SiCl4/CoSi(100) (Co/Si termination, acac precoverage 2.6 × 10¹⁴ cm⁻²), 1.56 nm² cell, acac: acetylacetonate by RPBE//rev-vdW-DF2 (remark: the same calculation in rev-vdW-DF2 missed its lab check on clean surfaces; the clean surface's cell may differ in width; it binds differently on the clean surface) → change in adsorption energy relative to the clean surface (positive = weaker binding) -0.08 eV
(2×1)-reconstructed Si0.5Ge0.5(100) surface with each dimer atom terminated by one fluorine atom, etch step (*Ge)(*Si)SiF2 + H(g) → (*Ge)SiHF2 + *Si• (H• breaking the Si-Si back bond; once the site has reacted with 1 F2), at a site with one Si that starts bonded to F at 1.59, F at 1.59, Si at 2.34 and Ge at 2.38 Å, whose 2.34 Å bond breaks, 1.22 nm² cell by HSE06-D3(BJ)//r2SCAN+rVV10 (remark: not checked against measurements; one random arrangement of the alloy) → ΔE (separated reactants → product) -1.26 eV
α-quartz O2Si (P3_221), complex of substitutional Zr on the Si site and substitutional C on the O site, spin-1/2 center with charge +1 and roughly C1 symmetry by r2SCAN on HSE06 geometries (remark: a lower, rearranged state exists) → net unpaired spin on all carbon atoms combined 0.63 electrons, net unpaired spin on all oxygen atoms combined 0.25 electrons, net unpaired spin on all silicon atoms combined 0.04 electrons, net unpaired spin on all zirconium atoms combined 0.07 electrons
an N dangling bond (backed by two Si and one Ga) near the interface of Si3N4 on the polar faces of Al0.25Ga0.75N, 1.5 Å into the amorphous Si3N4 from interface 1, the metal face, (0001), of Al0.25Ga0.75N against Si3N4, total charge 0, reaction: N-H → bare N + H on a nearby anion by r2SCAN (remark: one path at one site in one model; only H's modes are counted; not checked against measurements) → zero-point energy of the transition state minus that of the reactant state, with hydrogen -0.144 eV, ZPE correction to E_a,fwd with D in place of H -0.102 eV, ΔE_ZPE,rev (H) -0.136 eV, zero-point correction to the reverse barrier with deuterium -0.096 eV, ΔE_ZPE (reaction, H) -0.009 eV, difference in zero-point energy between products and reactants, with deuterium -0.006 eV
amorphous phase of In-Ga-Zn-O with 3:1:1 cation stoichiometry, O atom (bonded to 1 In, 1 Ga and 2 Zn at 1.87 to 2.27 Å), defect-free quenched configuration #5 by HSE06 on r2SCAN geometries (remark: such values missed their lab check; a learned potential made the glass) → C_Q(¹⁷O) 2.47 MHz
amorphous indium zinc oxide with an atomic In:Zn ratio of 1:5, O atom (bonded to 1 In and 3 Zn at 1.96 to 2.11 Å), defect-free quenched configuration #3 by r2SCAN (remark: such values missed their lab check; a learned potential made the glass) → C_Q(¹⁷O) -2.67 MHz, η (EFG) 0.81
sinoite (N2OSi2), complex of antisite N on the O sublattice and substitutional B on the Si site, spin-1/2 center with charge +1 and roughly C1 symmetry by r2SCAN on HSE06 geometries → net unpaired spin on all boron atoms combined 0.00 electrons, net unpaired spin on all nitrogen atoms combined 0.95 electrons, net unpaired spin on all oxygen atoms combined 0.01 electrons, net unpaired spin on all silicon atoms combined 0.04 electrons
Si diffusion along the Σ7 (21-30)[0001] symmetric tilt grain boundary in hcp Ru by RPBE (remark: the same calculation in r2SCAN missed its lab check; may depend on the cell's width) → activation energy in the easiest direction minus the bulk value -2.24 eV, Q_gb − Q_v + E_seg (minimum over directions, E_seg < 0 for segregation) -3.54 eV
protonolysis reaction Al(CH3)2Cl + (CH3)2NNH2 → Al(CH3N(CH3)NH)(CH3)Cl + CH4 in the gas phase by CCSD(T)//ωB97X-D3(BJ) → reaction enthalpy ΔH_r (298 K) -117.4 kJ mol⁻¹
excess Ag atom in non-crystalline AlN, q = -1 e, Fermi level in mid-gap, arithmetic mean over the global-minimum sites of the cells by HSE06 on r2SCAN geometries (remark: not checked against measurements; a learned potential made the glass) → solution energy relative to an isolated Ag atom 0.73 eV
monoclinic (P21/c) Hf0.5Zr0.5O2 with Zn on 3.12% of the cation sites and compensating vacancies on 1.56% of the O sites, clamped to the polar phase's (111) plane at +2% biaxial strain, in its own lowest orientation, one quasi-random Zr16Hf15ZnO63 cell by LDA (remark: not checked against measurements) → mean static dielectric constant at fixed strain 19.7, static permittivity normal to the film at fixed strain, with its long axis at about 55° to the film's normal, its twofold axis at about 55° to the film's normal and the normal within its obtuse angle 20.6, average high-frequency dielectric constant ε_∞ 5.27, minimum principal static dielectric constant (clamped, constant strain) 17.0, middle eigenvalue of the static dielectric tensor at fixed strain 20.5, highest principal static k value at fixed strain 21.5
pristine Ir(111), band of the antisymmetric Si-F stretch of F bonded to Si (the lower in wavenumber of 2 such; one mode per cell) at the reacting site before the step F* + SiF3* → SiF4 (earlier: SiF4 dissociates at its bond to F), cell area 1.0 nm² by PBEsol (remark: such values missed their lab check in r2SCAN+rVV10) → harm. freq. 870 cm⁻¹